Task: estimate the r2SCAN result for ordered Li2Se0.25S0.75 (#221).
Answer: energy of mixing from Li2S and Li2Se in the Fm-3m structure 5.111 meV/atom

Q: What does revPBE give for ordered Li2Se0.5S0.5 (#123) (remark: doubtful: it includes the strain energy of another functional's geometry)?
A: The energy of mixing from Li2S and Li2Se in the Fm-3m structure is 6.905 meV/atom.

Q: What does revPBE give for ordered Li2Se0.75S0.25 (#221) (remark: doubtful: it includes the strain energy of another functional's geometry)?
A: The energy of mixing from Li2S and Li2Se in the Fm-3m structure is 5.092 meV/atom.